compound & symmetry & case & functional & remark & result \\
\hline
O absorbed interstitially just under the (111) surface of Ir & - & energetically most favourable site 2.15–4.3 Å into the slab, at 1.7 O atoms per square nanometre & rev-vdW-DF2 & - & vibrational frequency of O in the fixed host (lowest of three modes) 624 cm⁻¹; vibrational frequency of O in the fixed host (middle of three modes) 626 cm⁻¹; vibrational frequency of O in the fixed host (highest of three modes) 647 cm⁻¹ \\
gas-phase dissociative ionization e⁻ + Si(nPr)Cl3 → Si(nPr)Cl2⁺ + Cl + 2 e⁻ & - & - & PBE0-D3(BJ)//ωB97X-D3(BJ) & not checked against measurements & thermochemical threshold energy at 0 K 11.73 eV \\
bare C54-TiSi2(001) & - & reaction Hf(NMe2)4 → Hf(NMe2)3* + NMe2* (Hf(NMe2)4 = tetrakis(dimethylamido)hafnium) at a full inhibitor layer of trimethoxy(propyl)silane (bound by Si(nPr)(OMe)3 → SiC5H13O2* + CH3O*; 1.3 per nm²), less one molecule per cell,, 1.57 nm² cell & r2SCAN+rVV10 & the slab has a lower form & Bader charge of the reacting Si atom at the transition state -0.90 e; Bader charge of the reacting Hf atom at the transition state 2.13 e; Bader charge of the reacting N atom at the transition state -1.21 e \\
pristine RuAl (110) facet & - & Ti atom (bonded to 4 Br, and to Ru of the surface) of intact adsorbed TiBr4, adsorbed at a surface density of 1.00 × 10¹⁴ per cm² & r2SCAN+rVV10 & partly dissociated, with a bond stretched by over 18%; at best metastable, as a reacted form is lower & shortest bond length Ti-Br 2.56 Å; longest bond length Ti-Br 2.76 Å; bond length Ti-Ru (to the surface) 2.11 Å; height above the adsorbate-free surface's top heavy atom 2.0 Å \\
aluminum (Al) & Fm$\bar{3}$m, cubic & isolated [100] nanowire with a diameter of 0.87 nm, made, 15 atoms per unit cell, T = 300 K, transport along the wire axis & RPBE on rescaled r2SCAN geometries & not checked against measurements & ballistic conductance (Fermi level shifted by -0.2 eV) 8.49 G₀; ballistic conductance (Fermi level shifted by -0.1 eV) 8.37 G₀; ballistic conductance (Fermi level shifted by +0.1 eV) 7.24 G₀; ballistic conductance (Fermi level shifted by +0.2 eV) 7.80 G₀ \\
gaseous AsMe2(NCO)⁻ & - & doublet, in loosely held pieces, anion of: (isocyanato)dimethylarsine & ωB97X-D3(BJ) & - & Hirshfeld charge on the As atom 0.05 e; Hirshfeld spin population on the As atom 0.80 \\
molybdenum (Mo) & Im$\bar{3}$m, cubic & Na solute & DFT (r2SCAN) & this method missed its lab check on differences between solutes & equilibrium activation energy of diffusion by vacancies, from its most stable site 4.16 eV \\
reaction SiHN(C(CH3)(NCH3))(CH3)* → SiN(C(CH3)(NCH3))(CH3)* + H* on Sc/Si-terminated ScSi(010) (axes c < a < b) & - & - & rev-vdW-DF2 & not checked against measurements; the program warned about an electronic state & reaction energy (each species adsorbed separately) -0.18 eV \\
amorphous HfO$_2$ with 6.7 OH groups/nm² & - & surface Hf atom (bonded to 6 O, and to N of the adsorbate; 3.3 Å below the adsorbate-free surface's top heavy atom) beside intact adsorbed N2O, adsorbed at a surface density of 0.84 × 10¹⁴ per cm² & HSE06 ΔSCF on r2SCAN+rVV10 geometries & its lab check passed, but had no case like this; one small patch, and a learned potential made the glass; its calibration, in a metal, may not carry over; less sure for a transition metal in a compound & core-level Hf 4f7/2 binding energy (from the vacuum level of the adsorbate-free surface, calibrated to one measured line) 20.85 eV \\
amorphous InGaZnO4 of low density (4.75 g/cm³) & - & O atom (bonded to 2 In and 1 Zn; 3.98 Å from the defect) at an O vacancy holding one H (charge +1; as H on metal; the missing O was bonded to 2 In, 1 Ga and 1 Zn; nearest metals Ga at 2.0 Å, In at 2.0 Å, In at 2.5 Å, Zn at 2.8 Å and Zn at 3.5 Å) & HSE06 on r2SCAN geometries & such values missed their lab check; a learned potential made the glass & quadrupole coupling C_Q of ¹⁷O 5.34 MHz \\
gas-phase dissociative ionization e⁻ + GaHMeCl → GaHCl + CH3⁺ + 2 e⁻ & - & - & CCSD(T)//ωB97X-D3(BJ) & not checked against measurements & thermochemical threshold energy at 0 K 13.04 eV \\
wurtzite BeO with 8.33% Mg on the cation sublattice & - & fully relaxed, single Be$_{44}$Mg$_4$O$_{48}$ SQS, single domain & DFT (LDA) & not checked against measurements & piezoelectric constant d33 2.7 pm/V; piezoelectric constant d31 -1.3 pm/V; piezoelectric constant d15 -1.2 pm/V; piezoelectric constant d33,f of a clamped film (along c) 2.07 pm/V \\
bare amorphous Al2O3 & - & reaction Hf(NMe2)4 → Hf(NMe2)3* + NMe2* (Hf(NMe2)4 = tetrakis(dimethylamido)hafnium) at a full inhibitor layer of (dimethylamino)trimethylsilane (bound by SiMe3(NMe2) → SiC4H12N* + CH3*; 0.9 per nm²), 1.11 nm² cell & r2SCAN+rVV10 & not checked against measurements; an unconfirmed saddle; one patch of a glass that a learned potential made & transition-state energy (relative to the separated reactants) 0.25 eV; activation barrier (from the adsorbed state) 1.35 eV \\
4H-silicon carbide & - & vacancy-oxygen pair (VSi–OC), 4H polytype, charge -1, spin 1/2, on the hexagonal site of C and the quasi-cubic site of Si, about C1 symmetry, nucleus: Si with 4 C at 1.84 to 1.90 Å, 1.84 Å from the atom with the most spin & hybrid DFT (HSE06) & the isotropic part lacks core polarization & isotropic ²⁹Si hyperfine coupling a 30.3 MHz; axial ²⁹Si hyperfine coupling b (A∥ = a + 2b) -1.33 MHz \\
Σ3 (111)[1-10] symmetric tilt grain boundary (coherent twin) in fcc Ag & - & - & DFT (r2SCAN) & - & shortest Ag-Ag distance 2.90 Å \\
Ta(NMe2)5 adsorbed on hydroxylated anatase TiO2(001), with 4.7 terminal OH per nm² & - & coverage 0.78 per nm², intact & HSE06-D3//r2SCAN+rVV10 & not checked against measurements; the gap nearly closes, so it's sensitive to the cell and method; the real surface's reconstruction is left out; at best metastable, as a reacted form is lower in r2SCAN+rVV10 & adsorption energy (negative if bound) -1.10 eV \\
amorphous silicon oxycarbide with 9% C and no H (modelled as Si42C10O64) & - & one He atom, at one cell's bottleneck, in a ring of 12 Si, 1 C and 11 O atoms, centred 2.86 Å from the nearest atom of the undisturbed glass, closest contact He to O 2.87 Å & rev-vdW-DF2 on r2SCAN+rVV10 geometries & not checked against measurements; the glass is a bond-switching model; the top is approximate, as no saddle converged & barrier to permeation (highest point of the easiest path through the glass, relative to the free gas) -0.03 eV; barrier to diffusion (highest point of the easiest path through the glass, relative to the lowest site) 0.03 eV \\
Si dangling bond (backed by three O) with added OH near the interface of SiO2 on Si0.75Ge0.25(110) strained to Si & - & at a depth of 4.3 Å in amorphous SiO$_2$ from interface 2 & DFT (r2SCAN) & one site in one model; the site was built around H, so may be tight; a lower structure may be missing; not checked against measurements & binding energy (positive if bound) relative to a free OH radical (charge 0 before and after) 6.02 eV; binding energy (positive if bound) relative to a free OH radical (Fermi level at the VBM of Si0.75Ge0.25) 5.73 eV; binding energy (positive if bound) relative to a free OH radical (Fermi level at mid-gap of Si0.75Ge0.25) 6.00 eV; binding energy (positive if bound) relative to a free OH radical (Fermi level at the CBM of Si0.75Ge0.25) 6.02 eV \\
P63mc 4H-SiC with 6.25% Al occupancy of the Si sublattice (3.0×10²¹ cm⁻³) & - & periodic supercell, dopant charge state q = 0, h site next to 4 C, undoped r2SCAN cell parameters, site point group 3m, SOC not included & LAK on r2SCAN geometries & not checked against measurements; another form is close in energy, and other methods may prefer it & Fermi level below the valence band edge (undoped host with as many holes in jellium) 0.336 eV \\
gas-phase dissociation HfCpBr2⁻ → HfBr2⁻ + Cp & - & - & ωB97M-V//ωB97X-D3(BJ) & not checked against measurements; a ground state's spin is unsure & dissociation energy at 0 K 4.07 eV \\
Cl loss from cyclo[CH(SiCl)CHCHCHCH]* to the surface, giving cyclo[CH(Si)CHCHCHCH]* + Cl*, on Co/Si-terminated CoSi$_2$(110) & - & - & rev-vdW-DF2 & not checked against measurements & reaction energy (each species adsorbed separately) 0.17 eV \\
MnCl$_2$(10$\bar{1}$4) & - & reaction Mn* + Cl* + CH4(g) → Mn(CH3)* + HCl(g) at a top Mn atom (originally bonded to 5 Cl), periodic surface cell, 1.58 nm² in area & rev-vdW-DF2//r2SCAN+rVV10 & not checked against measurements & reaction energy of the ligand's uptake 2.59 eV \\
a-HfSiO$_4$ & - & reaction Hf-O + H2O → Hf-OH + H-O of one molecule with one Hf-O bond, for one 2.1 Å Hf–O bond chosen for its low-energy transition state, attacked Hf coordinated by 5 O, leaving O by 3 Hf, Hf–O–Hf angles 97° and 108° to that bond & rev-vdW-DF2 on r2SCAN+rVV10 geometries & barely checked against measurements; a learned potential made the glass; probably about 0.2 eV too low, to judge by coupled cluster on molecules; the search is unsure in glasses with a metal; the attacked bond doesn't fully break & transition-state energy (relative to the free gas and the empty glass) -0.64 eV; activation barrier (from the molecule's lowest state beside the bond) 0.44 eV \\
I atom transfer from adsorbed MoI$_4$ to the Si-terminated Mo$_3$Si(110) surface, leaving MoI$_3$* & - & - & rev-vdW-DF2 & this method puts whole depositions too far uphill & reaction energy (each species adsorbed separately) -0.88 eV \\
gaseous RhCp(CO)(PMe3)⁻ & - & doublet, anion of: carbonyl(cyclopentadienyl)(trimethylphosphine)rhodium & ωB97X-D3(BJ) & the ion is at best metastable & shortest Rh-C distance (center to ligand) 1.836 Å; longest Rh-C distance (center to ligand) 2.765 Å; Rh-P distance 2.188 Å; C-Rh-Cp angle 139 degrees; C-Rh-P angle 95 degrees; Cp-Rh-P angle 126 degrees \\
SiO$_2$ on strained Si$_{0.5}$Ge$_{0.5}$(001), lattice-matched in-plane to Si & - & Si dangling bond (backed by two Si and one Ge, a model of the Pb1 centre) near the interface, 1.0 Å into the Si0.5Ge0.5 from interface 1, total charge 0, reaction: Si• + H2 → Si-H + H & r2SCAN + harmonic transition-state theory & one path at one site in one model; only H's modes are counted; no tunnelling; the same calculation in HSE06 missed its lab check & kinetic isotope effect on the forward rate, hydrogen over deuterium (at 125 °C) 4.3; kinetic isotope effect on the forward rate, hydrogen over deuterium (at 400 °C) 2.7; kinetic isotope effect on the reverse rate, hydrogen over deuterium (at 125 °C) 1.5; kinetic isotope effect on the reverse rate, hydrogen over deuterium (at 400 °C) 1.5 \\
gas-phase reaction La(tBu)3 → LaH(tBu)2 + Me2C=CH2 & - & - & transition-state theory on CCSD(T)//PBE0-D3(BJ) & not checked against measurements; the saddle lies below the separated products & log10 of the high-pressure rate constant in s⁻¹ (200 °C) 7.6; log10 of the high-pressure rate constant in s⁻¹ (300 °C) 8.5; log10 of the high-pressure rate constant in s⁻¹ (400 °C) 9.2 \\
the aqueous equilibrium [Fe(H2O)6]³⁺ + C2H3O2⁻ ⇌ [Fe(C2H3O2)(H2O)5]²⁺ + H2O & - & ligand, in any protonation state: acetate & r2SCAN-D4/SMD//B3LYP-D4 with 12 explicit outer waters & the same calculation in ωB97M-V/SMD missed its lab check; the method's mean absolute error on like measurements is 1.9 log units & log10 of the binding constant at 25 °C 3.7 \\
Pd$_2$MgCa$_2$ & Immm, orthorhombic & relaxed using the r2SCAN functional, a the shortest axis and c the longest & LAK + Boltzmann transport with a constant mean free path & not checked against measurements & transverse orbital magnetoresistance Δρ/ρ (averaged over three axes, with field times mean free path at 100 T nm) 1.4 %; transverse orbital magnetoresistance Δρ/ρ (averaged over three axes, with field times mean free path at 1000 T nm) 33 %; longitudinal orbital magnetoresistance Δρ/ρ (averaged over three axes, with field times mean free path at 100 T nm) 0.79 %; longitudinal orbital magnetoresistance Δρ/ρ (averaged over three axes, with field times mean free path at 1000 T nm) 14 % \\
the aqueous cleavage of the B-N bond of B(OH)2-NHSiH3 (a cluster model of SiBN) by water (helped by H3PO4) & - & 3 further explicit waters, etchant at 1 mol/L, associative path & PBE0-D3(BJ)/SMD//B3LYP-D4 & this method missed its lab check & Gibbs energy barrier at 25 °C (largest rise from the reactants or any minimum reached first) 59.8 kJ/mol; log10 of the Eyring rate per bond in s⁻¹ (25 °C, 1 mol/L of etchant) 2.3 \\
ferroelectric orthorhombic (Pca2_1) HfO$_2$ with 3.12% uncompensated oxygen vacancies (per O site) & - & 0% biaxially strained single-domain (001) film, Hf$_{32}$O$_{62}$ cell, axes 1 and 3 along the long axis and the fluorite-referenced polarization, respectively & DFT (r2SCAN) & not checked against measurements & elastic constant C44 96 GPa; elastic constant C55 93 GPa; elastic constant C66 136 GPa \\
face-centred cubic aluminum (100) with a thin melt-quenched TiN cap layer & - & overlayer of 44 atoms/nm², configurational average (n = 2), 128 Å² surface supercell & LAK + Boltzmann transport & the same calculation in r2SCAN missed its lab check; a learned potential made the layer; so thin a layer can crystallize, which makes the result depend on the cell & diffuseness 1 - p of electron scattering (share of drift momentum lost, 0 if specular) 0.886; added resistivity times thickness per surface of a thick film 10.26 μΩ cm nm \\